First-principles data

Task: estimate the DFT-r2SCAN result for Li6PO5I [No. 216] (+1% biaxial strain in the (001) plane).
Answer: energy relative to the unstrained structure 0.496 meV atom⁻¹ and mean in-plane stress σ∥ (positive = tensile) 1.304 GPa

Task: estimate the r²SCAN+rVV10 result for In2ZrSe3 [No. 11] (+1.2% biaxial strain in the (010) plane).
Answer: energy relative to the unstrained structure 1.151 meV atom⁻¹ and mean in-plane stress σ∥ (positive = tensile) 0.590 GPa

Q: What does MACE-MPA-0 (machine-learned potential) give for PbSnMgTe3 [No. 44] (+2% biaxial strain in the (100) plane)?
A: The energy relative to the unstrained structure is 5.432 meV atom⁻¹ and the mean in-plane stress σ∥ (positive = tensile) is 1.324 GPa.

Q: What does r²SCAN+rVV10 give for C10H10O2S2 [C2/c] (-0.75% biaxial strain in the (010) plane)?
A: The energy relative to the unstrained structure is 0.120 meV atom⁻¹ and the mean in-plane stress σ∥ (positive = tensile) is -0.292 GPa.

Task: estimate the DFT-r2SCAN result for InF3 [R-3c] (-1% biaxial strain in the (0001) plane) (remark: doubtful: the pseudopotential, basis or grid may have caused an error).
Answer: energy relative to the unstrained structure 0.685 meV atom⁻¹ and mean in-plane stress σ∥ (positive = tensile) -0.234 GPa

Q: What does CHGNet 0.3.0 (machine-learned potential) give for La2Ir3NiP4 [No. 115] (+2.4% shear strain between [110] and [001])?
A: The energy relative to the unstrained structure is 0.496 meV atom⁻¹ and the σ_shear is 0.533 GPa.

Task: estimate the PET-OMat-S (machine-learned potential) result for CoSb2-type iridium pernitride (-0.5% uniaxial strain along [010]).
Answer: energy relative to the unstrained structure 0.655 meV atom⁻¹ and uniaxial stress (tension positive) -4.371 GPa

Q: What does DFT-r2SCAN give for CaPdBN [No. 129] (+3% biaxial strain in the (110) plane, other dimensions held) (remark: doubtful)?
A: The energy relative to the unstrained structure is 22.36 meV atom⁻¹.

Task: estimate the PET-OMAD-S+D3(BJ) (machine-learned potential) result for Cs2KYBr6 [No. 225] (+2.4% biaxial strain in the (001) plane).
Answer: energy relative to the unstrained structure 5.967 meV atom⁻¹ and mean in-plane stress σ∥ (positive = tensile) 0.988 GPa

Q: What does PET-OMat-S (machine-learned potential) give for Ta3Sn [No. 223] (+2% uniaxial strain along [111])?
A: The energy relative to the unstrained structure is 1.917 meV atom⁻¹ and the uniaxial stress (tension positive) is 1.738 GPa.

Q: What does MACE-MPA-0 (machine-learned potential) give for Zr2Si [I4/mcm] (+1.5% uniaxial strain along [001])?
A: The energy relative to the unstrained structure is 2.093 meV atom⁻¹ and the uniaxial stress (tension positive) is 2.287 GPa.

Q: What does r²SCAN+rVV10+SOC give for Pb2Sn2SeS3 [Cmmm] (+0.5% uniaxial strain along [001])?
A: The energy relative to the unstrained structure is 0.135 meV atom⁻¹ and the uniaxial stress (tension positive) is 0.312 GPa.

Q: What does DFT (LDA) give for beta-mercury sulfide (-1.2% uniaxial strain along [111])?
A: The energy relative to the unstrained structure is 0.594 meV atom⁻¹ and the uniaxial stress (tension positive) is -0.648 GPa.

Task: estimate the rVV10 result for C4H12Br6O4Ta2 [No. 2] (-1.5% biaxial strain in the (001) plane).
Answer: energy relative to the unstrained structure 0.727 meV atom⁻¹ and mean in-plane stress σ∥ (positive = tensile) -0.551 GPa

Q: What does optB86b-vdW give for LiNbFeSn [No. 216] (-0.5% biaxial strain in the (001) plane)?
A: The energy relative to the unstrained structure is 0.594 meV atom⁻¹ and the mean in-plane stress σ∥ (positive = tensile) is -1.319 GPa.

Q: What does DFT-PBEsol give for Cs2RbRhO6 [Fm-3m] (+2% biaxial strain in the (001) plane)?
A: The energy relative to the unstrained structure is 4.023 meV atom⁻¹ and the mean in-plane stress σ∥ (positive = tensile) is 1.654 GPa.

Q: What does DFT-PBEsol give for In7GaP5Sb3 [No. 160] (+0.75% biaxial strain in the (0001) plane)?
A: The energy relative to the unstrained structure is 1.107 meV atom⁻¹ and the mean in-plane stress σ∥ (positive = tensile) is 0.844 GPa.

Q: What does MS-PBEl give for HfO2 [Pbcn] (-1.5% uniaxial strain along [001])?
A: The energy relative to the unstrained structure is 2.089 meV atom⁻¹ and the uniaxial stress (tension positive) is -3.391 GPa.

Task: estimate the r²SCAN+D3(BJ) result for beta-InSe [P63/mmc] (+2% biaxial strain in the (0001) plane, other dimensions held).
Answer: energy relative to the unstrained structure 6.391 meV atom⁻¹ and mean in-plane stress σ∥ (positive = tensile) 1.700 GPa

Task: estimate the MACE-MPA-0 (machine-learned potential) result for GaAlN2 [No. 8] (+1.5% biaxial strain in the (100) plane, other dimensions held).
Answer: energy relative to the unstrained structure 6.687 meV atom⁻¹ and mean in-plane stress σ∥ (positive = tensile) 6.232 GPa

Task: estimate the PET-OMat-S (machine-learned potential) result for MgIrSn2 [No. 63] (+3% uniaxial strain along [001]).
Answer: energy relative to the unstrained structure 5.803 meV atom⁻¹ and uniaxial stress (tension positive) 2.956 GPa

Task: estimate the DFT-r2SCAN result for Ag6GeSO8 [I41/amd] (+3% shear strain between [100] and [001]).
Answer: energy relative to the unstrained structure 1.049 meV atom⁻¹ and σ_shear 0.808 GPa

Q: What does PET-OMAD-S (machine-learned potential) give for silica [No. 230] (-1.5% biaxial strain in the (111) plane)?
A: The energy relative to the unstrained structure is 2.363 meV atom⁻¹ and the mean in-plane stress σ∥ (positive = tensile) is -1.257 GPa.

Task: estimate the PET-OMat-S (machine-learned potential) result for MnFe14Co [Cmmm] (-1% uniaxial strain along [100]).
Answer: energy relative to the unstrained structure 0.590 meV atom⁻¹ and uniaxial stress (tension positive) -1.691 GPa

Q: What does EAM (force field) give for ZrTiTa12W2 [No. 202] (+3% uniaxial strain along [110])?
A: The energy relative to the unstrained structure is 6.430 meV atom⁻¹ and the uniaxial stress (tension positive) is 3.834 GPa.

Task: estimate the DFT-PBEsol result for gold (+2.4% uniaxial strain along [110]) (remark: doubtful: the k-mesh, or the interpolation on it, may be too coarse).
Answer: energy relative to the unstrained structure -1.296 meV atom⁻¹ and uniaxial stress (tension positive) 0.011 GPa

Task: estimate the DFT-PBEsol result for C54 RuAl2 (+2% biaxial strain in the (001) plane, other dimensions held).
Answer: energy relative to the unstrained structure 13.43 meV atom⁻¹ and mean in-plane stress σ∥ (positive = tensile) 7.434 GPa

Q: What does GFN1-xTB (tight binding) give for InAl5P6 [No. 21] (-0.75% biaxial strain in the (001) plane)?
A: The energy relative to the unstrained structure is 0.728 meV atom⁻¹ and the mean in-plane stress σ∥ (positive = tensile) is -0.722 GPa.

Task: estimate the BEEF-vdW result for PbSi6CGe6 [Cm] (-1% biaxial strain in the (001) plane).
Answer: energy relative to the unstrained structure 2.223 meV atom⁻¹ and mean in-plane stress σ∥ (positive = tensile) -1.645 GPa

Task: estimate the SevenNet-l3i5 (machine-learned potential) result for Pb4CdS3Se2 [R3m] (-0.75% biaxial strain in the (11-20) plane).
Answer: energy relative to the unstrained structure 0.629 meV atom⁻¹ and mean in-plane stress σ∥ (positive = tensile) -0.509 GPa

Q: What does PET-MAD-S 1.6 (machine-learned potential) give for scheelite lutetium orthovanadate (+2% uniaxial strain along [110])?
A: The energy relative to the unstrained structure is 2.370 meV atom⁻¹ and the uniaxial stress (tension positive) is 3.326 GPa.

Task: estimate the MACE-MPA-0 (machine-learned potential) result for LaAg5Se4 [No. 12] (+1.6% biaxial strain in the (100) plane).
Answer: energy relative to the unstrained structure 1.937 meV atom⁻¹ and mean in-plane stress σ∥ (positive = tensile) 0.768 GPa